First-principles data

crystal  space group  method  bulk modulus [GPa]
Ta2V3C4  C2/m  r²SCAN  265